Computed values

The (101̄1) facet of GeS₂ (P3₂21) (8.0-Å-thick slab) was studied in LDA, where its mean distance to the nearest neighbour equals 2.185 Å, its distance between the film's outermost nuclei equals 6.865 Å and its shortest distance between two atoms equals 2.050 Å.
Within PBE, the (001) facet of stishovite (SiO₂) (P4₂/mnm) (4.0-Å-thick slab) is found to have a mean distance to the nearest neighbour of 1.665 Å, a distance between the film's outermost nuclei of 2.988 Å and a shortest distance between two atoms of 1.635 Å.
Within PBE+D3(BJ), a two-dimensional (2D) nanosheet of PtS₂ (P3̄m1) (4 ML) is found to have a mean distance to the nearest neighbour of 2.393 Å, a height between the outermost atoms of 16.59 Å and a mean spacing of the layers of 4.714 Å.
The (001) surface of Hf2TaC3 (I4/mmm) (20.4 Å film) was studied in PBEsol, where its mean distance to the nearest neighbour equals 2.226 Å, its distance between the film's outermost nuclei equals 18.13 Å and its shortest distance between two atoms equals 2.171 Å.
The (112̄0) facet of Al₂In₃P₅ (R3m) (8.2-Å-thick slab) was studied in PBE, where its mean distance to the nearest neighbour equals 2.435 Å, its distance between the film's outermost nuclei equals 6.908 Å and its shortest distance between two atoms equals 2.342 Å.
Within PBEsol, the (112̄0) facet of MoHfN₂ (P6̄m2) (4.4-Å-thick slab) is found to have a mean distance to the nearest neighbour of 2.082 Å, a distance between the film's outermost nuclei of 2.967 Å and a shortest distance between two atoms of 2.018 Å.
Within PBEsol, a (100) thin film of Ni₂GeSi (t ≈ 9 Å, outermost Ge atoms replaced with Pt) is found to have a mean distance to the nearest neighbour of 2.308 Å, a height between the outermost atoms of 7.681 Å and a distance from a replaced site to the nearest atom of the rest of the film of 2.423 Å.
The (001) surface of HfZr2N3 (Immm) (9.6 Å film) was studied in PBEsol, where its mean distance to the nearest neighbour equals 2.190 Å, its distance between the film's outermost nuclei equals 7.817 Å and its shortest distance between two atoms equals 2.145 Å.
The (100) facet of GaIn₂P₃ (Imm2) (4.0-Å-thick slab) was studied in LDA, where its mean distance to the nearest neighbour equals 2.345 Å, its distance between the film's outermost nuclei equals 2.491 Å and its shortest distance between two atoms equals 2.269 Å.
The (010) surface of TaNb3O8 (Cmmm) (7.0 Å film) was studied in PBE, where its mean distance to the nearest neighbour equals 1.949 Å, its distance between the film's outermost nuclei equals 6.566 Å and its shortest distance between two atoms equals 1.876 Å.
A (100) thin film of Co₂Ru (~9 Å slab cut parallel to {10-12} of the hexagonal parent structure, with Rh occupying the outermost Co sites) was studied in PBEsol, where its mean distance to the nearest neighbour equals 2.440 Å, its height between the outermost atoms equals 7.929 Å and its distance from a replaced site to the nearest atom of the rest of the film equals 2.480 Å.
A two-dimensional (2D) nanosheet of α-GeSe (3 ML) was studied in rev-vdW-DF2, where its mean distance to the nearest neighbour equals 2.563 Å, its height between the outermost atoms equals 13.67 Å and its mean spacing of the layers equals 5.541 Å.
The (001) facet of ZnMg₂O₃ (Immm) (9.0-Å-thick slab) was studied in PBEsol, where its mean distance to the nearest neighbour equals 2.035 Å, its distance between the film's outermost nuclei equals 7.477 Å and its shortest distance between two atoms equals 1.994 Å.
The (11-20) surface of PbSnSTe (R3m) (8.6 Å film) was studied in PBEsol, where its mean distance to the nearest neighbour equals 2.744 Å, its distance between the film's outermost nuclei equals 6.629 Å and its shortest distance between two atoms equals 2.624 Å.
Within PBE, the (001) facet of alpha-PbO2-type SnO₂ (Pbcn) (10.6-Å-thick slab) is found to have a mean distance to the nearest neighbour of 2.046 Å, a distance between the film's outermost nuclei of 9.888 Å and a shortest distance between two atoms of 1.996 Å.
A two-dimensional (2D) nanosheet of Nb₂PdO₃S₃ (Cm) (2 ML) was studied in PBE+D3(BJ), where its mean distance to the nearest neighbour equals 2.165 Å, its height between the outermost atoms equals 8.702 Å and its mean spacing of the layers equals 5.543 Å.
The (100) facet of In₃PAsSb (Imm2) (8.9-Å-thick slab) was studied in PBE, where its mean distance to the nearest neighbour equals 2.651 Å, its distance between the film's outermost nuclei equals 7.305 Å and its shortest distance between two atoms equals 2.555 Å.
The (112̄0) facet of GaCuS₂ (P3m1) (5.7-Å-thick slab) was studied in PBE, where its mean distance to the nearest neighbour equals 2.248 Å, its distance between the film's outermost nuclei equals 4.387 Å and its shortest distance between two atoms equals 2.175 Å.
The (100) facet of TiZrO₄ (I4̄m2) (9.7-Å-thick slab) was studied in PBEsol, where its mean distance to the nearest neighbour equals 1.926 Å, its distance between the film's outermost nuclei equals 8.752 Å and its shortest distance between two atoms equals 1.757 Å.
Within PBEsol, a (001) film of VNi2 (about 8 Å thick, with Ag for the outermost Ni) is found to have a mean distance to the nearest neighbour of 2.457 Å, a height between the outermost atoms of 7.129 Å and a distance from a replaced site to the nearest atom of the rest of the film of 2.773 Å.
The (11-20) surface of MgZr (R-3m) (9.1 Å film) was studied in r2SCAN, where its mean distance to the nearest neighbour equals 2.958 Å, its distance between the film's outermost nuclei equals 7.638 Å and its shortest distance between two atoms equals 2.852 Å.
The (110) facet of zinc-blende CdS (F4̄3m) (12.4-Å-thick slab) was studied in PBEsol, where its mean distance to the nearest neighbour equals 2.484 Å, its distance between the film's outermost nuclei equals 10.65 Å and its shortest distance between two atoms equals 2.452 Å.
A two-dimensional (2D) nanosheet of Sb₂Te₃ (R3̄m) (2 ML) was studied in PBE+D3(BJ), where its mean distance to the nearest neighbour equals 3.028 Å, its height between the outermost atoms equals 17.40 Å and its mean spacing of the layers equals 10.02 Å.
Within PBE, the (110) facet of CaF2-type CoSi₂ (9.5-Å-thick slab) is found to have a mean distance to the nearest neighbour of 2.307 Å, a distance between the film's outermost nuclei of 7.594 Å and a shortest distance between two atoms of 2.305 Å.